| Crystal | Symmetry | System | Theory | Remark | Result |
|---|---|---|---|---|---|
| NaBiHf2O6 | Imm2 | - | HSE06 | - | calculated minimum direct energy gap 4.60 eV; crystal density 8.60 g/cm3 |
| trigonal Fe3Co4Ge2 | P-3m1 | - | r²SCAN | - | volume 11.6 A^3/atom |
| C36 NbZn2 | P63/mmc | - | PBEsol+DMFT at 600 K with a fixed double counting | - | magnetic-ion contribution to the states at the poorer edge of the DMFT gap (0 if there is no gap or a wide band sets it) 0.00 % |
| orthorhombic RbSm2Ag3Se5 | Cmcm | - | r2SCAN+rVV10 | 4f moments left out | magnetization M 0.00 μ_B/atom |
| Sc4Pd7Ge6 | Im-3m | (211) surface | r²SCAN | - | specific surface energy 1.41 J/m2 |
| tetragonal ScAu8 | I4/mmm | (411) surface plane | r²SCAN | - | specific surface energy 0.92 J/m2 |
| half-Heusler LiInSn | F-43m | - | r²SCAN | - | magnetization M 0.00 μ_B/atom |
| hexagonal BaGdPd2P2 | P63/mmc | (10-13) surface plane | r²SCAN | - | specific surface energy 1.03 J/m2 |
| orthorhombic zinc titanium nitride (ZnTiN2) | Pna21 | - | r²SCAN | - | compression modulus 171 GPa |
| orthorhombic TaFeGe | Pnma | (013) surface plane, NM calculation | PBEsol | - | workfunction 4.53 eV |
| tetragonal Ti5VFe4 | P4/mmm | - | r²SCAN | - | G 98 GPa; Young modulus 249 GPa |
| cubic Ti6IrGa | Pm-3 | (110) surface plane | r²SCAN | - | specific surface energy 2.10 J/m2 |